We ran ωB97M-V//ωB97X-D3(BJ) on the prereaction complex for gas-phase formation of Ti(CH3CH2O)F3 and HF from TiF4 and CH3CH2OH by protonolysis (calculated as a singlet) (remark: not checked against measurements) and found that its enthalpy at 298 K relative to the separated reactants is -61.5 kJ/mol. When interstitial P in Ge4SeS3 (P-1) (an ordered alloy) is calculated with DD-RSH-CAM (remark: a lower state may be missing; may be too deep; a charge may not be stable; this method missed its lab check), the transition level above valence band (+3/+1) is 0.18 eV, the transition level below conduction band (+3/+1) is 1.39 eV, the transition level above valence band (0/-1) is 0.29 eV and the transition level below conduction band (0/-1) is 1.28 eV. When one impact of a neutral 35 eV Ar atom on a-Si3N4 with F and NH after structural rearrangement (impinging along the normal, 0.1 Å off the middle of the widest gap between top atoms, lateral distances 0.24 Å to H sitting 1.7 Å below the top and 0.37 Å to N sitting 2.5 Å below the top, 0 K slab) is calculated with r2SCAN molecular dynamics (remark: the slab is thin for this impact; one trajectory, not a mean; a learned potential made the glass), the greatest depth of the Ar (below the host's highest atom, negative above it) is 3.07 Å. When the etch step (*O)3Si(OCH3) + HF(g) + NH3(g) → (*O)2SiF(OCH3) + *OH + NH3(g) (HF breaking the Si-O back bond, with NH3 as the proton's relay) on α-cristobalite SiO2(101) with 4.9 OCH3 per nm² (1.63 nm² cell) is calculated with HSE06-D3(BJ)//r2SCAN+rVV10 with a ωB97M-V cluster correction (remark: r2SCAN+rVV10 missed its lab check on barriers), the activation barrier (from the adsorbed state) is 1.00 eV, the transition-state energy (relative to the separated reactants) is 0.01 eV and the reverse barrier (from an intermediate) is 0.15 eV. We ran HSE on Ni substituting for Sr (NiSr) in Aurivillius-phase strontium bismuth tantalate (Cmc2_1, No. 36) (remark: this charge state isn't settled) and found that its distance from the Ni atom to its nearest neighbour, O (charge +1) is 1.89 Å, its displacement of the Ni atom from the lattice site (charge +1) is 1.14 Å, its distance from the Ni atom to its nearest neighbour, O (charge 0) is 2.00 Å, its displacement of the Ni atom from the lattice site (charge 0) is 0.85 Å, its distance from the Ni atom to its nearest neighbour, O (charge -1) is 1.96 Å and its displacement of the Ni atom from the lattice site (charge -1) is 1.33 Å. When gaseous In(hfac) (name: (hexafluoroacetylacetonato)indium) is calculated with binary-encounter-Bethe (BEB) theory on G0W0 levels//ωB97X-D3(BJ) (remark: not checked against measurements), the total electron-impact ionization cross section at 10 eV is 0.0464 Å², the total electron-impact ionization cross section at 12 eV is 0.641 Å², the total electron-impact ionization cross section at 15 eV is 1.76 Å², the total electron-impact ionization cross section at 20 eV is 4.92 Å², the total electron-impact ionization cross section at 30 eV is 11.4 Å² and the total electron-impact ionization cross section at 50 eV is 18.5 Å². We ran HSE06 at r2SCAN's lattice on a pair made of Be substituting for Ga and P substituting for N (BeGa–PN) in gallium nitride (Cs-symmetric defect, net charge 0) and found that its mean distance from Be to 3 N neighbours (for the defect's Be) is 1.733 Å. When the reaction Ti(CH3NCH2)(N(CH3)2)Cl2* → Ti(N(CH3)2)Cl2* + CH3NCH2* on Si-terminated C49-TiSi2(021) (axes a < c < b) is calculated with harmonic transition-state theory on RPBE//rev-vdW-DF2, the log10 of the forward rate constant in s⁻¹ (200 °C) is 8.2, the log10 of the forward rate constant in s⁻¹ (300 °C) is 9.1, the log10 of the forward rate constant in s⁻¹ (400 °C) is 9.7 and the log10 of the backward rate constant in s⁻¹ (300 °C, per site at unit coverages) is 6.2.